DFT results

In experiments on TiO2 (I41/amd), the band gap is 3.2 eV (anatase, bulk value). Calculations on anatase titania (space group I41/amd, #141) with HSEsol yield a calculated Eg of 3.6 eV.